DFT results

| Formula | Symmetry | Functional | Result |
|---|---|---|---|
| LuCmSe$_{3}$ | Cmcm, no. 63 | r2SCAN+rVV10 | average Bader volume per Lu atom 14.2 Å^3; mean Bader volume per curium atom 20.2 Å^3; average Bader volume per Se atom 30.7 Å^3 |
| LiSrPd | P4/nmm | DFT-r2SCAN | spectral position of the reflectivity minimum 560 nm; reflectance R(λ$_{dip}$) 43 % |
| Y$_{3}$Fe$_{6}$Al$_{2}$ | Im$\bar{3}$m, no. 229 | DFT-r2SCAN | ⟨q$_{Bader}$⟩(Y) 1.40 e; ⟨q$_{Bader}$⟩(Fe) -0.76 e; ⟨q$_{Bader}$⟩(Al) 0.31 e |
| Hf$_{3}$TiN$_{4}$ | Pm$\bar{3}$m, no. 221 | DFT-r2SCAN | colour parameter L* 96; a* -6; CIE b* 13; chroma in the CIE L*a*b* colour space 14 |